Calculated properties

compound, space group, case, method, remark, result
19H-CSi, -, holes, r2SCAN + SOC, -, "Seebeck coefficient (1e+18 cm⁻³ doping, 900 K) 749 uV/K; Seebeck coefficient (1e+19 cm⁻³ doping, 900 K) 551 uV/K; Seebeck coefficient (1e+20 cm⁻³ doping, 900 K) 353 uV/K"
P3PrZn3, "P6_3/mmc, no. 194", electrons, HSE06 hybrid DFT, -, "Seebeck coefficient (1e+19 cm⁻³ doping, 900 K) -277 uV/K; Seebeck coefficient (1e+20 cm⁻³ doping, 900 K) -272 uV/K; Seebeck coefficient (1e+21 cm⁻³ doping, 900 K) -103 uV/K"
As2Cu9S12Sb, "I-42m, no. 121", electrons, r2SCAN + SOC, "The undoped crystal's own electrons and holes change the coefficient by 10 μV/K or more up to 10²⁰ per cm³ at 300 K, up to 10²⁰ at 600 K and up to 10²¹ at 900 K, and the second set's often at heavier doping and lower temperature too. Those values, of which some even have their sign reversed, hang on the overlap, and on giving electrons and holes the same relaxation time. r2SCAN can close a real gap. HSE06 gives these bands a gap of 0.62 eV", "Seebeck coefficient (1e+20 cm⁻³ doping, 900 K) 8 uV/K"
O9Sr4Ta2, "P6_3/m, no. 176", holes, HSE06 + SOC, "The holes are so heavy that they may hop rather than move in bands, which the calculation assumes", "Seebeck coefficient (1e+18 cm⁻³ doping, 900 K) 840 uV/K; Seebeck coefficient (1e+19 cm⁻³ doping, 900 K) 641 uV/K; Seebeck coefficient (1e+20 cm⁻³ doping, 900 K) 443 uV/K; Seebeck coefficient (1e+21 cm⁻³ doping, 900 K) 245 uV/K"